With AM05, we obtain for orthorhombic HfGeSi2O8 [Imm2] (at 10 GPa) a theoretical minimum direct band gap of 2.818 eV.